Crystal, Space group, System, Functional, Remark, Result
HfGeSiN₄, "Cm, no. 8", "neutral v(Si) (4-fold site), supercell size: 28 atoms", DFT (r2SCAN), -, average nearest-neighbor outward relaxation at the defect site 0.319 Å; max. displacement of host atoms 0.627 Å
ordered AgCu₂AsSe₁.₅S₂.₅, "Cm, no. 8", -, DFT (r2SCAN), -, volume 20.6 Å³ per atom
Ba₆TiO₈, "Fm3̄m, no. 225", -, SevenNet-l3i5+D3(BJ) (machine-learned potential), -, "VRH Poisson's ratio 0.267; aggregate compressional wave velocity VP 4.934 km/s; speed of sound (shear waves, polycrystal) 2.780 km/s; ΘD (elastic) 336.1 K"
Nb₂Ir₂GaSb, "I4̄2d, no. 122", -, DFT-PBEsol, -, volume 18.7 Å³ per atom
Zr₂TiN, "Immm, no. 71", "(1 0 0) slab, 4.9-Å-thick slab", hybrid DFT (HSE06), doubtful, work function 2.81 eV
Na2ScO6I, R-3, "(11-20) surface, 8.2 Å film", hybrid DFT (HSE06), -, surface formation energy 1.46 J m-2
Mg4Ag5Zn, P4/mmm, "(110) surface, 4.6 Å film", DFT-PBEsol, -, density of states within about 0.2 eV of the Fermi energy 0.476 states/eV per atom
Sc₃CoIn₂, "P4/mmm, no. 123", "neutral v(Sc) (12-fold site), supercell size: 24 atoms", PBEsol+DMFT, -, maximum PM-phase persistent d-shell moment 0.626 Bohr magnetons; instantaneous d-shell moment (maximum over sites) 1.536 Bohr magnetons
Ba₃InSb₂O₉, "P3̄m1, no. 164", -, r2SCAN+D3(BJ), -, heat of formation -2.39 eV/atom
Sr₅Ga₉, "C2/m, no. 12", "neutral v(Sr) (18-fold site), supercell size: 42 atoms", r2SCAN-L, -, density of states within about 0.4 eV of the Fermi energy 0.387 states/eV per atom
TiBr₂, "C2/m, no. 12", -, HSE06+D3(BJ), -, theoretical HOMO-LUMO energy gap ΔEHL 0.678 eV
Hf2Zr6ON, Fm-3m, -, vdW-DF3-opt1, -, volume 18.3 Å³ per atom
Mg₆ZnIn₂, "P6̄2m, no. 189", "(101̄0) slab, 14.0-Å-thick slab", PET-OMat-S (machine-learned potential), -, surface formation energy 0.59 J m-2
Ti6ZnBi, Pm-3, "In substituting for Bi, 1 in 4", hybrid DFT (HSE06), -, energy of substitution 0.00 eV
CaPS3, C2/m, "sheet, 1 layer", DFT (LDA), -, VBM depth below vacuum 6.98 eV
TiPd₃Zn₂, "P4/mmm, no. 123", -, HSE03, -, theoretical Eg 0.00 eV
NaLiO2, P63/mmc, -, r2SCAN+D4, -, heat of formation -1.42 eV/atom
SbAlO₃, "R3m, no. 160", -, OFR2, -, volume 11.3 Å³ per atom
ordered MoS₁.₅Te₀.₅, "C2/m, no. 12", "atomically thin sheet, 2 ML", HSE06+D3, -, theoretical Eg 1.77 eV
BaPtSnGe2, I4mm, "Pd substituting for Pt, 1 in 5", r2SCAN+SOC, doubtful: it includes the strain energy of another functional's geometry, energy of substitution 0.35 eV
Ca₂Hf₃O₈, "C2/m, no. 12", "(1 0 0) slab, 10.5-Å-thick slab", HSEsol, -, conduction band minimum below the vacuum level 0.60 eV
Ta4Al2CN, P-3m1, "S substituting for N, 1 in 4", DFT-PBEsol, -, density of states within about 0.4 eV of the Fermi energy 0.365 states/eV per atom
Hf₃AlN, "Cmcm, no. 63", "Ta(Hf) (15-fold site), 1/18 substitution", hybrid DFT (HSE06), -, energy of substitution 0.51 eV
Cu₂MnGaSe₄, "I4̄2m, no. 121", "Si(Ga), 1/4 substitution", HSE03, -, net magnetic moment of the simulation cell (spin only) 17 Bohr magnetons; maximum spin magnetic moment on a single atom 4.346 Bohr magnetons
Ti₃Mo₄RuN₈, "Cm, no. 8", "neutral v(Mo) (site 3 of 4), supercell size: 32 atoms", AM05, -, density of states within about 0.4 eV of the Fermi energy 0.374 states/eV per atom
Mg₃Y₃Ir₂Zn, "P31m, no. 157", "La(Y), 1/9 substitution", DFT (LDA), -, density of states within about 0.4 eV of the Fermi energy 0.646 states/eV per atom
BaHOBr, "Pnma, no. 62", -, DFT (LDA), doubtful: it includes the strain energy of another functional's geometry, heat of formation -2.30 eV/atom
ordered Mg₀.₄Hg₀.₂Zn₀.₄Te, "Imm2, no. 44", "neutral Zn(Mg), 30 atoms per supercell, pure elements as reference", DFT-PBEsol, -, formation energy 0.89 eV
Cu2TiSeTe2, Cmc21, -, MACE-MPA-0 (machine-learned potential), -, heat of formation -0.41 eV/atom
Pt₅TlP, "P4/mmm, no. 123", "neutral Nᵢ, supercell size: 28 atoms", r2SCAN+rVV10, -, density of states within about 0.4 eV of the Fermi energy 0.305 states/eV per atom
Ga₆N₂As₃Sb, "Pmm2, no. 25", -, hybrid DFT (HSE06), -, theoretical Eg 0.00 eV
Hg4SSe2Te, I-42m, "neutral Hg-on-Se antisite, 32-atom cell, from the pure elements", DFT-PBEsol, -, formation energy 1.77 eV